- Ge(111) surface with each topmost Ge atom bonded to one H atom, etch step (*Ge)GeF3 + HF(g) → *GeH + GeF4(g) (HF breaking the last Ge-Ge back bond; once the site has reacted with 2 HF), simulation box with 1.25 nm² in-plane area: rev-vdW-DF2//r2SCAN+rVV10 (remark: not checked against measurements) adsorption energy E_ads before reaction (negative = exothermic) -0.37 eV, ΔE on going from isolated reactants to isolated products at the preferred site among those tested 0.35 eV
- geminal-silanol-terminated α-quartz SiO2(0001) (9.7 OH nm⁻²), etch step (*O)2SiF2 + H2S(g) → (*O)SiF2(SH) + *OH (H2S breaking the Si-O back bond), simulation box with 1.44 nm² in-plane area: rev-vdW-DF2//r2SCAN+rVV10 (remark: not checked against measurements) adsorption energy E_ads before reaction (negative = exothermic) -0.48 eV, reaction energy from separated reactants to product 0.39 eV
- otherwise Cl-covered Si(001)-2×1, reaction SiH3Cl(g) → SiH3* + Cl* (dissociative adsorption) at the two atoms of one dimer (bare Si and bare Si), 2.36 nm² cell: HSE06-D3(BJ)//r2SCAN+rVV10 with a ωB97M-V cluster correction (remark: not checked against measurements) adsorption energy E_ads of the reactant (negative = exothermic) -0.81 eV, reaction energy relative to the separated reactants -2.45 eV
- β-Si3N4(0001) with mixed NH2 (6.0 per nm²) and NH (6.0 per nm²) termination, reaction N-H* + SiMe3(NEt2) → N-SiMe3* + HNEt2 (first ligand exchange), slab model with a 1.50 nm² lateral cell: RPBE//r2SCAN+rVV10 (remark: not checked against measurements) E_ads before reaction (negative = bound) 0.37 eV, energy of reaction between isolated reactants and isolated products 0.00 eV
- adsorbate-free Si0.75Ge0.25(001)-(2×1) with its in-plane lattice constrained to that of Si (−1.0%), reaction PH3(g) → PH2* + H* (dissociative adsorption) at the two atoms of one dimer (bare Ge and bare Ge), slab model with a 2.36 nm² lateral cell: HSE06-D3(BJ)//r2SCAN+rVV10 (remark: not checked against measurements; one random arrangement of the alloy; the adsorbed state is at another site) E_ads before reaction (negative = bound) -1.41 eV
- H-covered 4H-SiC(0001) with bilayer steps, reaction Al(CH3)3(g) + H* → Al(CH3)2* + CH4(g) (exchange with a surface group; the two bonds swap partners) at a surface C atom at a step's edge, 2.62 nm² cell: rev-vdW-DF2//r2SCAN+rVV10 (remark: not checked against measurements) E_ads before reaction (negative = bound) -0.46 eV, energy of reaction between isolated reactants and isolated products -0.61 eV, energy change from separated reactants to products still adsorbed on the surface -0.73 eV, desorption energy of the gaseous product 0.12 eV
- chlorinated monoclinic HfO2(-111), with 2.3 terminal Cl and 6.9 bridging Cl per nm², etch step *HfCl3 + HCl(g) → *HfCl3-Cl + H (on 1 O) (HCl splitting its H-Cl bond), periodic surface cell, 1.31 nm² in area: RPBE//r2SCAN+rVV10 (remark: not checked against measurements; includes the strain of a crowded layer) E_ads before reaction (negative = bound) 0.04 eV, reaction energy from the separated reactants to the product 1.62 eV
- bare (101)-oriented anatase TiO2 surface, etch step CH2F2(g) → CH2F (on 1 O and 1 Ti) + F (on 1 Ti) (CH2F2 breaking its C-F bond), simulation box with 1.16 nm² in-plane area: HSE06-D3(BJ)//r2SCAN+rVV10 (remark: not checked against measurements) adsorption energy E_ads before reaction (negative = exothermic) -0.51 eV, reaction energy from separated reactants to product -1.22 eV